First-principles data

We ran HISS on a normal Si–Si bond carrying 2 additional Cl atoms close to the interface of Si(001) with nitrided SiO₂ (1.2 Å from interface 1 on the Si side) (remark: one site in one model; includes a wider rearrangement of the stack; the defect moves or rebonds away from this site; not checked against measurements) and found that its energy to remove 2 Cl atoms to the free-atom limit, Fermi level at the top of the Si valence band is 3.54 eV.